DFT results

| Crystal | Symmetry | Method | Remark | Energy of mixing from Ga2CO and Al2CO in the R3m structure [meV/atom] |
|---|---|---|---|---|
| Al₃GaC₂O₂ | Pm | revPBE+D3 | doubtful: it includes the strain energy of another functional's geometry | -2.864 |
| AlGaCO | Pm | MACE-MPA-0 (machine-learned potential) | doubtful: it includes the strain energy of another functional's geometry | -34.96 |